{"formula": "orthorhombic C3Si2Sn", "sg": "Cmc2_1", "xc": "SevenNet-l3i5 (machine-learned potential)", "G_Hill [GPa]": 110.2, "isotropic Young's modulus in the Voigt–Reuss–Hill (VRH) scheme [GPa]": 273.4, "highest phonon frequency at q = 0 for the cell used in the calculation [cm^-1]": 756.1, "enthalpy of mixing ΔH_mix from the P63mc end members SiC and SnC [meV per atom]": 73.46}
{"formula": "monoclinic Al2In3N6Sc", "sg": "Cm", "xc": "PBEsol", "G_Hill [GPa]": 62.88, "isotropic Young's modulus in the Voigt–Reuss–Hill (VRH) scheme [GPa]": 166.2, "highest phonon frequency at q = 0 for the cell used in the calculation [cm^-1]": 673.7, "enthalpy of mixing ΔH_mix from the R3m end members ScInN2 and AlInN2 [meV per atom]": -3.591, "VRH Poisson's ratio": 0.322, "longitudinal acoustic velocity (polycrystalline average) [km/s]": 6.640}
{"formula": "Ti3Co3Si2Ge", "sg": "P-6", "xc": "PET-OMat-S (machine-learned potential)", "G_Hill [GPa]": 87.92, "isotropic Young's modulus in the Voigt–Reuss–Hill (VRH) scheme [GPa]": 225.6, "highest phonon frequency at q = 0 for the cell used in the calculation [cm^-1]": 408.2, "VRH Poisson's ratio": 0.283, "longitudinal acoustic velocity (polycrystalline average) [km/s]": 6.806, "transverse elastic wave velocity in the polycrystal [km/s]": 3.744}
{"formula": "orthorhombic Ga3In2Sb5", "sg": "Imm2", "xc": "PBEsol", "G_Hill [GPa]": 25.68, "isotropic Young's modulus in the Voigt–Reuss–Hill (VRH) scheme [GPa]": 65.25, "VRH Poisson's ratio": 0.270, "empirically estimated Vickers hardness [GPa]": 3.878, "longitudinal acoustic velocity (polycrystalline average) [km/s]": 3.807, "transverse elastic wave velocity in the polycrystal [km/s]": 2.135}